Calculated properties

PBE0 predicts that Rb2SrTa2O7 (I4/mmm) has a calculated band gap of 4.4 eV.

r²SCAN+rVV10 predicts that the lithium manganese phosphide LiMnP (P4₂/mmc, tetragonal) has a magnetization M of 0.0 μB/atom.

DFT-PBE predicts that La₂Mg₂Pd₉Al₆ intermetallic (R-3m, rhombohedral) has a magnetization M of 0.0 μB/atom.

DFT-PBE predicts that ZnB2O4 (P21212) has a formation energy of -2.1 eV atom⁻¹.

PBE0 predicts that the barium bismuth fluoride BaBiF₅ (R3m, rhombohedral) has a magnetization M of 0.0 μB/atom.

DFT-r2SCAN gives Co₅Ga₃ intermetallic (Pbam, orthorhombic) a formation energy of -0.1 eV atom⁻¹.

DFT-r2SCAN predicts that Li₅Ba intermetallic (P6/mmm, hexagonal) has a cell volume per atom of 30 Å³/atom.

DFT-r2SCAN predicts that AgFe3O6 (R3) has a cell volume per atom of 10 Å³/atom.

When Eu2O3 (body-centred cubic, Ia-3) is measured, the density is 7.42 g/cm³. When Eu2O3 (monoclinic, C2/m) is measured, the cohesive energy is 5.69 eV per atom (atomization enthalpy at 298 K, thermochemical cycle). r²SCAN+rVV10 gives A-type Eu2O3 (P-3m1) a ρ_calc of 8.26 g/cm3, a decomposition energy ΔEd (compound minus competing phases) of 7 meV/atom and an atomisation energy per atom of 5.87 eV atom⁻¹.

When TeO2 (P41212) is measured, the density is 5.9 g/cm³ and the cohesive energy is 3.57 eV per atom (heats of formation). r²SCAN+rVV10 predicts that alpha-TeO2 (P41212) has a ρ_calc of 6.06 g/cm3, a decomposition energy ΔEd (compound minus competing phases) of -64 meV/atom and an atomisation energy per atom of 3.85 eV atom⁻¹.

DFT-HSE06 gives BeSiO₃ (Ibam, orthorhombic) a cell volume per atom of 11 Å³/atom.

DFT-r2SCAN gives the lithium copper uranium oxide LiCu₃UO₈ (P3m1, trigonal) a cell volume per atom of 11 Å³/atom.

r²SCAN+rVV10 gives Cs₃BaMg₂Bi₃ intermetallic (Pmmn, orthorhombic) a cell volume per atom of 43 Å³/atom.

DFT-PBE predicts that the sodium strontium iridium oxide Na₃Sr₂Ir₃O₁₂ (P-62m, hexagonal) has a cell volume per atom of 13 Å³/atom.

r²SCAN+rVV10 predicts that NaTl2BiF6 (C2/c) has a decomposition energy ΔEd (compound minus competing phases) of 20 meV/atom.

r²SCAN+D4 gives PCl₄ (Cm, monoclinic) a cell volume per atom of 29 Å³/atom.